Formula  Symmetry  Method  Shear modulus [GPa]  Young's modulus [GPa]  Poisson ratio  Density [g/cm³]  Hydrostatic bulk modulus [GPa]  Universal anisotropy index
CuCr3O8  C2/m  r2SCAN+U  33.1  85.6  0.29  4.10  55.1  5.3